First-principles data

Q: What does WC give for Sn3PbTe2Se2 in Cmmm?
A: The shear modulus (Hill average) is 30.02 GPa, the Young's modulus (Hill average) is 75.61 GPa, the Poisson's ratio (Hill average) is 0.260, the longitudinal speed of sound in a polycrystal is 3.696 km/s, the transverse speed of sound in a polycrystal is 2.106 km/s and the elastic Debye temperature is 224.4 K.

Q: What does DFT-HSE06 give for Lu3Li3SeS5 in Cm?
A: The shear modulus (Hill average) is 31.89 GPa, the Young's modulus (Hill average) is 79.28 GPa, the energy of mixing from LiLuS2 and LiLuSe2 in the R-3m structure is 3.498 meV/atom, the Poisson's ratio (Hill average) is 0.243, the longitudinal speed of sound in a polycrystal is 4.150 km/s and the transverse speed of sound in a polycrystal is 2.418 km/s.

Q: What does PET-OMat-S (machine-learned potential) give for the magnesium lanthanum nitride MgLa2N2 in I4/mmm?
A: The shear modulus (Hill average) is 48.93 GPa, the Young's modulus (Hill average) is 122.3 GPa, the elastic constant C11 is 155.5 GPa, the elastic constant C12 is 58.97 GPa, the elastic constant C13 is 51.81 GPa and the elastic constant C33 is 109.8 GPa.

Q: What does PET-OMAD-S (machine-learned potential) give for ordered Ca2Zn0.5Cd0.5N2 in Cmmm?
A: The shear modulus (Hill average) is 40.45 GPa, the Young's modulus (Hill average) is 104.2 GPa, the highest zone-centre vibration of the computed cell is 637.2 cm⁻¹, the energy of mixing from Ca2ZnN2 and Ca2CdN2 in the I4/mmm structure is 6.695 meV/atom, the Poisson's ratio (Hill average) is 0.288 and the longitudinal speed of sound in a polycrystal is 5.795 km/s.